At the DFT (r2SCAN) level, the (0001) surface of Ir2CoAl4 (R-3m) (19.9 Å film) shows a work function of 4.53 eV.

At the DFT (PBEsol) level, the (100) surface of MnPd4Cu4 (I4/mmm) (7.9 Å film) shows a magnetic moment of 0.48 μB per atom.

At the DFT (r2SCAN) level, a (001)-oriented surface of VMo₁₁ (Immm) (19.8 Å thin film) shows a surface energy of 3.01 J/m².

According to hybrid DFT (HSE06), a neutral barium vacancy defect (Vac_Ba) (next to 4 Ba and 4 Sr) in Ba₃Sr (Cmcm) (32-atom cell, Sr-rich growth conditions) (remark: doubtful: it includes the strain energy of another functional's geometry) has a formation energy of 1.00 eV.

At the DFT (r2SCAN) level, a neutral carbon vacancy defect (Vac_C) (next to 6 W) in Ta₃W₃C₂N₄ (P3m1) (calculated in a cell of 48 atoms) shows a density of states within about 0.4 eV of the Fermi level of 0.198 states/eV per atom.

At the HSE03 level, the (100) surface of ramsdellite TiO2 (Pnma) (18.8 Å film) shows an electron affinity of 4.96 eV. Experimentally, TiO2 (phase not stated) has an electron affinity of 4.1 eV (from conduction band minimum versus vacuum).

According to DFT-LDA, a slab model of the (100) surface of YPd₂Ga (roughly 7 angstroms thick) has a density of states within about 0.2 eV of the Fermi level of 0.625 states/eV per atom.

According to hybrid DFT (HSE06), a molybdenum-on-gallium substitution (Mo_Ga) in tetragonal AgGaS₂ (1-in-10 replacement) has a substitution energy of 2.14 eV.

At the MACE-MPA-0 (machine-learned potential) level, YSc₅Ni₂Zn₄ (C2/m) shows a bulk modulus of 74 GPa.

According to HISS, a barium-on-strontium substitution (Ba_Sr) (site 3 of 3) in Sr₅Au₄Ge (P4/mmm) (1-in-20 replacement) has a density of states within about 0.4 eV of the Fermi level of 0.485 states/eV per atom.

At the HSEsol level, a (112̄0)-oriented surface of Y₂PtTe (R3m) (12.4 Å thin film) (remark: doubtful: it includes the strain energy of another functional's geometry) shows a surface energy of 1.08 J/m².

According to DFT (PBEsol), a (100)-oriented surface of Ni₈Sb (I4/mmm) (11.3 Å thin film) has a density of states within about 0.2 eV of the Fermi level of 1.564 states/eV per atom, a spin polarisation near the Fermi level of -57.26 % and a largest spin moment on one atom of 0.587 μB.

At the DFT (r2SCAN) level, a (100)-oriented surface of Ti₄NbGa₃ (I4/mmm) (8.7 Å thin film) shows a mean distance to the nearest neighbour of 2.675 Å, a distance between the film's outermost nuclei of 7.073 Å and a shortest distance between two atoms of 2.638 Å.

At the DFT-LDA level, Ca₂Ag (I4/mcm) shows a density of states within about 0.2 eV of the Fermi level of 0.765 states/eV per atom.

According to hybrid DFT (HSE06), a (010)-oriented surface of Hg₂Zn₃S₅ (Imm2) (9.9 Å thin film) has an electron affinity of 3.92 eV.

At the hybrid DFT (HSE06) level, a (100)-oriented surface of Ga₅PAs₂Sb₂ (I4̄m2) (4.1 Å thin film) shows a mean distance to the nearest neighbour of 2.417 Å, a distance between the film's outermost nuclei of 4.941 Å and a shortest distance between two atoms of 2.278 Å.

According to mBEEF, Au substituting for Pd (12-fold site) in HfPd5Al (P4/mmm) (1 in 20) has a density of states within about 0.4 eV of the Fermi level of 0.167 states/eV per atom.

According to hybrid DFT (HSE06), Ti2Ni12AlGa (I4/mmm) has a calculated band gap of 0.00 eV.

According to SCAN+rVV10, a (001)-oriented surface of Sc₂N (I4₁/amd) (7.1 Å thin film) has a work function of 2.94 eV.

According to hybrid DFT (HSE06), Sr₃LaPd₄As₄ (C2/m) (remark: doubtful) has a density of states within about 0.4 eV of the Fermi level of 0.289 states/eV per atom and an energy of mixing from LaPdAs and SrPdAs in the P63/mmc structure of -3.901 meV/atom.

At the DFT (PBEsol) level, a titanium-on-zirconium substitution (Ti_Zr) in Zr₂CoZn (P4/mmm) (1-in-16 replacement) shows a substitution energy of 0.10 eV.

At the PBE0 level, C substituting for P in Cs2PtP2 (C2/c) (1 in 12) (remark: doubtful) shows a calculated widest gap near the Fermi level of 1.615 eV and a calculated gap between filled and empty levels of 1.615 eV.

At the WC level, WCr₈ (I4/mmm) (remark: doubtful: it includes the strain energy of another functional's geometry) shows a formation energy of 0.06 eV per atom.

At the DFT (r2SCAN) level, neutral oxygen at an interstitial site (Oᵢ) in HfNb₂AlC₂ (P6₃/mmc) (48-atom supercell, referenced to the pure elements) shows a formation energy of -2.32 eV.